First-principles data

Formula, Symmetry, Theory, Remark, Energy of mixing from AgZn2 and AgMg2 in the P63/mmc structure [meV/atom]
AgMgZn, Cmcm, PET-OMAD-S (machine-learned potential), doubtful: the cell and its end members may not have kept one structure, -60.96